First-principles data

* Al7BN8 (space group Cm, #8), Ir on the B site, an ordered alloy, with the pure elements as reservoirs: rev-vdW-DF2 with HSE06 band edges (remark: not converged with the cell's size; not checked against measurements) formation energy with Fermi level in mid gap 4.74 eV, most stable charge with Fermi level in mid gap 0.00 e
* luzonite-type Ga3AlAs4, Cl interstitial, an ordered alloy, with the pure elements as reservoirs: HSE06 (remark: a lower state may be missing; not checked against measurements) formation energy with Fermi level in mid gap 1.87 eV, most stable charge with Fermi level in mid gap 1 e, formation energy with Fermi level at valence band top (charge +1) 1.03 eV, formation energy with Fermi level at valence band top (charge -1) 3.03 eV
* Ga7AlAs8 (space group F-43m, #216), Mn on the Al site, an ordered alloy, with the pure elements as reservoirs: rev-vdW-DF2 with HSE06 band edges (remark: not checked against measurements) formation energy with Fermi level in mid gap 1.49 eV, most stable charge with Fermi level in mid gap -1 e
* indium(III) antimonide-I, Mn interstitial, with the pure elements as reservoirs: r2SCAN+rVV10 with HSE06 band edges (remark: an unsure finite-size correction; a lower state may be missing; not checked against measurements) formation energy with Fermi level in mid gap 0.56 eV, most stable charge with Fermi level in mid gap 2 e
* In4AsP3 (space group P-43m, #215), Ag interstitial, an ordered alloy, with the pure elements as reservoirs: r2SCAN+rVV10 with HSE06 band edges (remark: a lower state may be missing; not checked against measurements) formation energy with Fermi level in mid gap 1.17 eV, most stable charge with Fermi level in mid gap 1 e
* GaAl3P4 (space group P-43m, #215), Pd on the Al site, an ordered alloy, with the pure elements as reservoirs: r2SCAN with HSE06 band edges (remark: not checked against measurements) formation energy with Fermi level in mid gap 2.83 eV, most stable charge with Fermi level in mid gap 0.00 e
* InAlP2 (space group P-4m2, #115), Cr on the Al site, with the pure elements as reservoirs: rev-vdW-DF2 with HSE06 band edges (remark: not checked against measurements) formation energy with Fermi level in mid gap 2.03 eV, most stable charge with Fermi level in mid gap 0.00 e
* monoclinic arsenic(III) selenide, Ca on the As site, on the 4e site with 3 Se neighbours at a mean 2.42 Å, with the pure elements as reservoirs: rev-vdW-DF2 with HSE06 band edges (remark: not checked against measurements) formation energy with Fermi level in mid gap -2.76 eV, most stable charge with Fermi level in mid gap -1 e